Computed values

Formula  Symmetry  Case  Method  Remark  Result  experiment
Pb7S6Se  No. 12  -  PBE  without LO-TO splitting  highest phonon wavenumber at q = 0 (without LO–TO splitting) 217 cm^-1  -
TaSi2C3  No. 156  neutral tantalum monovacancy (VTa) (site 1 of 2), 48-atom cell  PBEsol  -  density of states N(E) averaged over approximately EF ± 0.4 eV 0.182 states/eV per atom  -
AlH3  R-3c  -  PET-OMAD-S+D3(BJ) (machine-learned potential)  -  ΔEf -0.04 eV per atom  formation enthalpy = -11.4 kJ/mol
AgCo  No. 166  (11-20) surface, 9.5 Å film  WC  -  work function Φ 4.01 eV  -
TaWSe4  Pmmn  sheet, 1 layer  PBE+D3(BJ)  -  cleavage energy 0.61 J m-2  -
Ta5ZrC6  No. 164  neutral tantalum monovacancy (VTa) (site 1 of 3), 48-atom cell, from the pure elements  SevenNet-l3i5 (machine-learned potential)  -  formation energy 4.96 eV  -
Ga2AlPAs2  P3m1  neutral As-on-Ga antisite (next to 4 As), 24-atom cell, from the pure elements  PET-OMat-S (machine-learned potential)  -  formation energy 1.89 eV  -
GaIn2Al3Se6  -  2D sheet  r2SCAN  -  E_mix (reference: In5GaSe6 and Al5GaSe6 sheets of the same type) -14.17 meV/atom  -